Simulation summary

r²SCAN run on Mg3PdIn3Ge2 (space group P-62m) finished: real relative permittivity (n² − k²) at 633 nm = -6.2, imaginary dielectric function ε2(633 nm) = 36
r²SCAN run on FeLaGe3 (space group I4mm, No. 107) finished: B0 = 85 GPa
r²SCAN run on Al(IO3)3 (aluminum iodate) (space group P63, No. 173) finished: avg. Bader vol. (Al) = 3.2 Å3, avg. Bader vol. (I) = 16.1 Å3, avg. Bader vol. (O) = 14.8 Å3
r2SCAN+rVV10 run on N2BrCl (space group C2/c) finished: 2p-projected electron count per N site in the occupied bands = 3.0, DOS-weighted average of E − E_VBM over occupied N 2p states = -5.05 eV, 4p-projected electron count per Br site in the occupied bands = 4.8, DOS-weighted average of E − E_VBM over occupied Br 4p states = -1.91 eV, 3p-projected electron count per Cl site in the occupied bands = 5.0, DOS-weighted average of E − E_VBM over occupied Cl 3p states = -2.83 eV